DFT results

## atomic Si adsorbed on Al/Cu-terminated θ-CuAl2(101)
rev-vdW-DF2 results
shortest Si–Cu bond length between adsorbate and surface: 2.42 angstrom
shortest Si–Al bond length between adsorbate and surface: 2.55 angstrom